| crystal | case | method | remark | result |
|---|---|---|---|---|
| alpha-aluminium oxide | carbon–gallium defect pair (CAl–GaAl), charge +1 | r2SCAN | such values missed their lab check, which had only other elements | initial-state Al 2p BE shift vs. pristine bulk (one atom, 2.9 Å from defect center) 0.72 eV; initial-state Al 2p BE shift vs. pristine bulk (one atom, 3.0 Å from defect center) 0.75 eV; initial-state Al 2p BE shift vs. pristine bulk (one atom, 3.7 Å from defect center) 0.34 eV; initial-state Al 2p BE shift vs. pristine bulk (one atom, 4.5 Å from defect center) 0.72 eV |
| wurtzite aluminium nitride | carbon–germanium defect pair (CN–GeAl), charge 0 | r2SCAN | such values missed their lab check, which had only other elements | initial-state Al 2p core-level binding-energy shift relative to the perfect crystal, averaged over 3 atoms 2.4 Å from the defect center -0.48 eV; initial-state Al 2p BE shift vs. pristine bulk (one atom, 2.9 Å from defect center) 0.16 eV; initial-state Al 2p core-level binding-energy shift relative to the perfect crystal, averaged over 2 atoms 3.3 Å from the defect center 0.10 eV; initial-state Al 2p core-level binding-energy shift relative to the perfect crystal, averaged over 2 atoms 3.7 Å from the defect center 0.11 eV |